Calculated properties

Compound  Case  Functional  Remark  Result
gaseous Ga(MeCp)Me2  name: dimethyl(methylcyclopentadienyl)gallium  G0W0@ωB97X-D3(BJ)//ωB97X-D3(BJ)  -  ionisation energy of occupied level 1, counted from the highest, degenerate levels grouped 8.1 eV
gaseous SiH3(StBu)  name: (tert-butanethiolato)silane  G0W0@ωB97X-D3(BJ)//ωB97X-D3(BJ)  -  ionisation energy of occupied level 1, counted from the highest, degenerate levels grouped 9.1 eV; ionisation energy of occupied level 2, counted from the highest, degenerate levels grouped 10.7 eV; ionisation energy of occupied level 3, counted from the highest, degenerate levels grouped 11.5 eV; ionisation energy of occupied level 4, counted from the highest, degenerate levels grouped 12.4 eV; ionisation energy of occupied level 5, counted from the highest, degenerate levels grouped 12.6 eV; ionisation energy of occupied level 6, counted from the highest, degenerate levels grouped 12.9 eV
gaseous BMe3(NH3)  name: amminetrimethylboron  G0W0@ωB97X-D3(BJ)//ωB97X-D3(BJ)  -  ionisation energy of occupied level 1, counted from the highest, degenerate levels grouped 9.9 eV; ionisation energy of occupied level 2, counted from the highest, degenerate levels grouped 11.5 eV; ionisation energy of occupied level 3, counted from the highest, degenerate levels grouped 12.4 eV; ionisation energy of occupied level 4, counted from the highest, degenerate levels grouped 12.7 eV; ionisation energy of occupied level 5, counted from the highest, degenerate levels grouped 13.6 eV; ionisation energy of occupied level 6, counted from the highest, degenerate levels grouped 14.0 eV
gaseous MoO2(OiPr)  name: isopropoxodioxomolybdenum  G0W0@ωB97X-D3(BJ)//ωB97X-D3(BJ)  not checked against measurements  ionisation energy of occupied level 1, counted from the highest, degenerate levels grouped 8.9 eV; ionisation energy of occupied level 2, counted from the highest, degenerate levels grouped 11.1 eV; ionisation energy of occupied level 3, counted from the highest, degenerate levels grouped 11.4 eV; ionisation energy of occupied level 4, counted from the highest, degenerate levels grouped 12.1 eV; ionisation energy of occupied level 5, counted from the highest, degenerate levels grouped 12.5 eV; ionisation energy of occupied level 6, counted from the highest, degenerate levels grouped 12.7 eV
gaseous HfH3  name: hafnium trihydride  G0W0@ωB97X-D3(BJ)//ωB97X-D3(BJ)  not checked against measurements  ionisation energy of occupied level 1, counted from the highest, degenerate levels grouped 7.6 eV; ionisation energy of occupied level 2, counted from the highest, degenerate levels grouped 10.6 eV; ionisation energy of occupied level 3, counted from the highest, degenerate levels grouped 12.2 eV
gaseous Si(allyl)H3  name: (allyl)silane  G0W0@ωB97X-D3(BJ)//ωB97X-D3(BJ)  -  ionisation energy of occupied level 1, counted from the highest, degenerate levels grouped 9.6 eV; ionisation energy of occupied level 2, counted from the highest, degenerate levels grouped 12.3 eV; ionisation energy of occupied level 3, counted from the highest, degenerate levels grouped 12.3 eV; ionisation energy of occupied level 4, counted from the highest, degenerate levels grouped 12.3 eV; ionisation energy of occupied level 5, counted from the highest, degenerate levels grouped 13.0 eV; ionisation energy of occupied level 6, counted from the highest, degenerate levels grouped 14.0 eV
gaseous Ru(MeCp)(dmpd)  name: (2,4-dimethylpentadienyl)(methylcyclopentadienyl)ruthenium  G0W0@ωB97X-D3(BJ)//ωB97X-D3(BJ)  not checked against measurements  ionisation energy of occupied level 1, counted from the highest, degenerate levels grouped 7.2 eV; ionisation energy of occupied level 2, counted from the highest, degenerate levels grouped 7.2 eV; ionisation energy of occupied level 3, counted from the highest, degenerate levels grouped 8.0 eV; ionisation energy of occupied level 4, counted from the highest, degenerate levels grouped 8.1 eV; ionisation energy of occupied level 5, counted from the highest, degenerate levels grouped 8.3 eV; ionisation energy of occupied level 6, counted from the highest, degenerate levels grouped 9.6 eV
gaseous Zr(NHMe)4  name: tetrakis(methylamido)zirconium  G0W0@ωB97X-D3(BJ)//ωB97X-D3(BJ)  not checked against measurements  ionisation energy of occupied level 1, counted from the highest, degenerate levels grouped 8.2 eV; ionisation energy of occupied level 2, counted from the highest, degenerate levels grouped 8.8 eV; ionisation energy of occupied level 3, counted from the highest, degenerate levels grouped 11.3 eV; ionisation energy of occupied level 4, counted from the highest, degenerate levels grouped 13.6 eV; ionisation energy of occupied level 5, counted from the highest, degenerate levels grouped 13.9 eV; ionisation energy of occupied level 6, counted from the highest, degenerate levels grouped 14.4 eV